DFT results

## ordered GeSe<sub>0.75</sub>S<sub>0.25</sub> in P-1, C interstitial, ordered phase of the alloy
DFT-HSE06 results
distance from the C atom to its nearest neighbour, S (charge +2): 1.79 Å
distance from the C atom to its nearest neighbour, S (charge 0): 1.78 Å
distance from the C atom to its nearest neighbour, S (charge -2): 1.76 Å